Task: estimate the DFT (PBE) result for the ordered Ta₀.₅Nb₀.₅Al₃ (0 1 0) surface (C2/m, monoclinic) (film thickness 9.6 Å).
Answer: mean distance to the nearest neighbour 2.709 Å, distance between the film's outermost nuclei 7.758 Å and shortest distance between two atoms 2.662 Å